Simulation summary

HfO2, recoiling O atom, monoclinic baddeleyite structure, axes a < b < c, β = 99°, bonded to 3 Hf, 192-atom cell at 0 K, kicked along [-0.48 0.21 1], 46° from pointing at a bonded neighbour, on a line that passes 1.1 Å from the O atom 2.5 Å ahead by r2SCAN molecular dynamics -> max. PKA displacement (E_PKA = 35.7 eV) 2.54 angstrom, max. PKA displacement (E_PKA = 42.8 eV) 4.48 angstrom, max. PKA displacement (E_PKA = 51.4 eV) 4.08 angstrom, max. PKA displacement (E_PKA = 61.6 eV) 5.74 angstrom, max. PKA displacement (E_PKA = 74 eV) 4.55 angstrom